Calculated properties

With transition-state theory on HSE06-D3(BJ)//r2SCAN+rVV10, we obtain for bis(tert-butylimido)bis(dimethylamido)molybdenum adsorbed on a full inhibitor layer of ethanol (bound by EtOH + OH* → C2H5O* + H2O; 5.4 per nm²) on OH-terminated amorphous Al2O3 (7.2 OH nm⁻²) (1.11 nm² supercell, gas pressure 10 Pa) (remark: not checked against measurements; crowded by its periodic images; one patch of a glass that a learned potential made; the slab has a lower form; with estimated vibrations) a common logarithm of the fraction of sites occupied by the intact molecule at equilibrium at 250 °C, disregarding reactions of -8.2.
Calculations on tetraisopropoxohafnium adsorbed on a full inhibitor layer of bis(dimethylamino)dimethylsilane (bound by SiMe2(NMe2)2 → SiC4H12N* + C2H6N*; 1.3 per nm²) on clean W(110) (1.48 nm² supercell, gas pressure 10 Pa) with transition-state theory on rev-vdW-DF2//r2SCAN+rVV10 (remark: not checked against measurements; with estimated vibrations) yield a common logarithm of the fraction of sites occupied by the intact molecule at equilibrium at 250 °C, disregarding reactions of -9.0.
With transition-state theory on r2SCAN+rVV10, we obtain for tricarbonyl(trimethylenemethane)ruthenium adsorbed on a full inhibitor layer of trimethoxy(propyl)silane (bound by Si(nPr)(OMe)3 + H* → SiC5H13O2* + CH4O; 2.0 per nm²) on amorphous WO3 with 4.1 OH per nm² (a model of tungsten's native oxide) (1.46 nm² cell, gas at 10 Pa) (remark: not checked against measurements; one patch of a glass that a learned potential made; with estimated vibrations) a common logarithm of the fraction of sites occupied by the intact molecule at equilibrium at 250 °C, disregarding reactions of -9.1.
With transition-state theory on r2SCAN+rVV10, we obtain for Si3H8 adsorbed on OH-terminated amorphous SiO2 (4.1 OH nm⁻²) (1.45 nm² supercell, gas pressure 10 Pa) (remark: not checked against measurements; one patch of a glass that a learned potential made; the slab has a lower form) a common logarithm of the fraction of sites occupied by the intact molecule at equilibrium at 250 °C, disregarding reactions of -7.6.
Calculations on bis(acetylacetonato)dioxomolybdenum adsorbed on a full inhibitor layer of (dimethylamino)trimethylsilane (bound by SiMe3(NMe2) → SiC5H14N* + ½ H2; 2.0 per nm²) on clean Mo(110) (1.54 nm² supercell, gas pressure 10 Pa) with transition-state theory on rev-vdW-DF2//r2SCAN+rVV10 (remark: not checked against measurements; the inhibitors move aside, over an unknown barrier; with estimated vibrations) yield a common logarithm of the fraction of sites occupied by the intact molecule at equilibrium at 250 °C, disregarding reactions of 0.0.
Calculations on H2O adsorbed on a full inhibitor layer of acetic acid (bound by AcOH → C2H3O2* + ½ H2; 6.7 per nm²) on clean Cu(111) (1.48 nm² supercell, gas pressure 10 Pa) with transition-state theory on r2SCAN+rVV10 (remark: this method missed its lab check on layers' densities and losses; includes a rearrangement of the surface) yield a common logarithm of the fraction of sites occupied by the intact molecule at equilibrium at 250 °C, disregarding reactions of -8.6.
With transition-state theory on r2SCAN+rVV10, we obtain for MoCl5 adsorbed on a full inhibitor layer of bis(dimethylamino)dimethylsilane (bound by SiMe2(NMe2)2 + H* → SiC4H12N* + C2H7N; 2.3 per nm²), less one molecule per cell, on monoclinic ZrO2(-111), hydroxylated (4.5 bridging OH per nm²) (1.33 nm² supercell, gas pressure 10 Pa) (remark: not checked against measurements; with estimated vibrations) a common logarithm of the fraction of sites occupied by the intact molecule at equilibrium at 400 °C, disregarding reactions of 0.0.
With transition-state theory on optB88-vdW//r2SCAN+rVV10, we obtain for (cyclopentadienyl)tris(dimethylamido)hafnium adsorbed on a full inhibitor layer of (dimethylamino)trimethylsilane (bound by SiMe3(NMe2) → SiC5H14N* + ½ H2; 1.9 per nm²) on clean Ru(0001) (1.57 nm² supercell, gas pressure 10 Pa) (remark: not checked against measurements; with estimated vibrations) a common logarithm of the fraction of sites occupied by the intact molecule at equilibrium at 250 °C, disregarding reactions of -10.8.
With transition-state theory on r2SCAN+rVV10, we obtain for bis(ethylcyclopentadienyl)ruthenium adsorbed on a full inhibitor layer of N,N-dimethylaniline (bound by PhNMe2 → C8H10N* + ½ H2; 2.2 per nm²), less one molecule per cell, on bare TiN(100) (1.78 nm² cell, gas at 10 Pa) (remark: not checked against measurements; its electronic state is in doubt; with estimated vibrations) a common logarithm of the fraction of sites occupied by the intact molecule at equilibrium at 250 °C, disregarding reactions of -2.1.
Calculations on bis(cyclopentadienyl)cobalt adsorbed on a full inhibitor layer of bis(dimethylamino)dimethylsilane (bound by SiMe2(NMe2)2 → SiC6H17N2* + ½ H2; 0.7 per nm²) on clean Co(0001) (1.47 nm² supercell, gas pressure 10 Pa) with transition-state theory on r2SCAN+rVV10 (remark: not checked against measurements; with estimated vibrations) yield a common logarithm of the fraction of sites occupied by the intact molecule at equilibrium at 250 °C, disregarding reactions of -3.5.
With transition-state theory on rev-vdW-DF2//r2SCAN+rVV10, we obtain for bis(cyclopentadienyl)dihydridomolybdenum adsorbed on AlN(0001) with a mixed 3:1 NH2:NH3 termination, one group on every top Al atom (1.00 nm² supercell, gas pressure 10 Pa) (remark: not checked against measurements; the polar slab has an unscreened field) a common logarithm of the fraction of sites occupied by the intact molecule at equilibrium at 250 °C, disregarding reactions of -8.0.
With transition-state theory on optB88-vdW//r2SCAN+rVV10, we obtain for Mo(CO)6 adsorbed on a full inhibitor layer of acetylacetone (enol) (bound by Hacac + NH2* → C5H7O2* + NH3; 3.4 per nm²) on non-crystalline Si3N4 with 4.3 surface NH2 and 4.3 surface NH per square nanometer (1.16 nm² supercell, gas pressure 10 Pa) (remark: not checked against measurements; one patch of a glass that a learned potential made; the slab has a lower form; with estimated vibrations) a common logarithm of the fraction of sites occupied by the intact molecule at equilibrium at 250 °C, disregarding reactions of -7.4.
With transition-state theory on optB88-vdW//r2SCAN+rVV10, we obtain for H2O adsorbed on a full inhibitor layer of butylamine (bound by BuNH2 + OH* → C4H10N* + H2O; 4.2 per nm²) on OH-terminated amorphous HfO2 (6.7 OH nm⁻²) (1.19 nm² supercell, gas pressure 10 Pa) (remark: r2SCAN+rVV10 missed its lab check on layers' densities and losses; one patch of a glass that a learned potential made) a common logarithm of the fraction of sites occupied by the intact molecule at equilibrium at 250 °C, disregarding reactions of -5.1.
Calculations on MoCl5 adsorbed on a full inhibitor layer of (dimethylamino)trimethylsilane (bound by SiMe3(NMe2) → SiC3H9* + C2H6N*; 1.3 per nm²), less one molecule per cell, on clean C54-TiSi2(001) surface (1.57 nm² supercell, gas pressure 10 Pa) with transition-state theory on rev-vdW-DF2//r2SCAN+rVV10 (remark: not checked against measurements; the inhibitors move aside, over an unknown barrier; the slab has a lower form; with estimated vibrations) yield a common logarithm of the fraction of sites occupied by the intact molecule at equilibrium at 400 °C, disregarding reactions of 0.0.
With transition-state theory on rev-vdW-DF2//r2SCAN+rVV10, we obtain for tetrakis(dimethylamido)hafnium adsorbed on a full inhibitor layer of butylphosphonic acid (bound by BuPO3H2 + H* → PC4H10O3* + H2; 5.1 per nm²) on H/Si(100)-(2×1) at one H per dimer atom (1.18 nm² supercell, gas pressure 10 Pa) (remark: not checked against measurements; with estimated vibrations) a common logarithm of the fraction of sites occupied by the intact molecule at equilibrium at 250 °C, disregarding reactions of -9.1.
Calculations on HfCl4 adsorbed on a full inhibitor layer of acetic acid (bound by AcOH + OH* → C2H3O2* + H2O; 5.6 per nm²), less one molecule per cell, on Cu2O(100) surface bearing 5.6 bridging OH groups per nm², representing the native oxide of copper (1.43 nm² supercell, gas pressure 10 Pa) with transition-state theory on optB88-vdW//r2SCAN+rVV10 (remark: not checked against measurements; with estimated vibrations) yield a common logarithm of the fraction of sites occupied by the intact molecule at equilibrium at 250 °C, disregarding reactions of 0.0.
With transition-state theory on optB88-vdW//r2SCAN+rVV10, we obtain for HfCl4 adsorbed on a full inhibitor layer of 3-hexyne (bound by hexyne + H* → C6H11*; 2.7 per nm²), less one molecule per cell, on OH-terminated amorphous TiO2 (4.1 OH nm⁻²) (1.46 nm² supercell, gas pressure 10 Pa) (remark: not checked against measurements; one patch of a glass that a learned potential made; with estimated vibrations) a common logarithm of the fraction of sites occupied by the intact molecule at equilibrium at 250 °C, disregarding reactions of 0.0.